Simulation summary

- (100)-oriented tetragonal Hf4CN surface [I4_1md, #109], 11.3 Å thick: DFT (r2SCAN) density of states within about 0.2 eV of the Fermi energy 0.584 states/eV per atom
- ordered Zr0.5Ti0.5Pd, (110) film, ~13 Å thick, indexed on the ordered crystal's axes, outermost Pd replaced by Pt: HISS density of states within about 0.2 eV of the Fermi energy 0.674 states/eV per atom
- (101)-oriented tetragonal TiNb4Mo5 surface [P4/mmm, #123], 12.5 Å thick: r2SCAN+SOC density of states within about 0.2 eV of the Fermi energy 0.839 states/eV per atom
- PtCu2, (001) film, ca. 11 Å thick: vdW-DF-cx density of states within about 0.2 eV of the Fermi energy 0.472 states/eV per atom
- AuBi2As, (11-20) film, about 10 Å thick (on the ordered crystal's own axes): DFT (LDA) (remark: doubtful) density of states within about 0.2 eV of the Fermi energy 0.438 states/eV per atom
- (010)-oriented monoclinic Pd5Au surface [C2/m, #12], 4.1 Å thick: hybrid DFT (HSE06) (remark: doubtful) density of states within about 0.2 eV of the Fermi energy 0.878 states/eV per atom
- (001)-oriented monoclinic Pd8AuIn2 surface [C2/m, #12], 6.0 Å thick: DFT (r2SCAN) density of states within about 0.2 eV of the Fermi energy 0.709 states/eV per atom
- tetragonal LaCuCoP2 [I-4m2, #119]: rMS-RPBEl density of states within about 0.2 eV of the Fermi energy 0.536 states/eV per atom
- (110)-oriented tetragonal HfTiPdCu surface [P4mm, #99], 9.1 Å thick: DFT (PBEsol) density of states within about 0.2 eV of the Fermi energy 0.731 states/eV per atom
- (100)-oriented tetragonal LaPt2B2C surface [I4/mmm, #139], 7.7 Å thick: hybrid DFT (HSE06) density of states within about 0.2 eV of the Fermi energy 0.348 states/eV per atom
- BaCu2Si [P63/mmc], (10-10) surface, 10.7 Å film: hybrid DFT (HSE06) density of states within about 0.2 eV of the Fermi energy 0.239 states/eV per atom
- (100)-oriented tetragonal Hf2TiCrN4 surface [I-4m2, #119], 6.6 Å thick: HSE03 density of states within about 0.2 eV of the Fermi energy 0.168 states/eV per atom, largest on-site spin moment 3.236 μB